Formula  Case  Functional  Remark  Minimum bond length from adsorbed-species cobalt to surface silicon [Å]  Nearest-neighbour distance from adsorbate Co to surface Co [Å]  Minimum bond length from adsorbed-species carbon to surface silicon [Å]  Longest C-C bond length in the adsorbate [Å]  Maximum Co–C bond distance in the adsorbate [Å]  Maximum C–O bond distance in the adsorbate [Å]
CoCp(CO)2 adsorbed on Si-terminated CoSi2(111) precovered with 8.1 H per nm²  1.49 nm² cell  rev-vdW-DF2  the layer has a lower arrangement that the search missed  2.36  2.67  1.95  1.50  2.20  1.17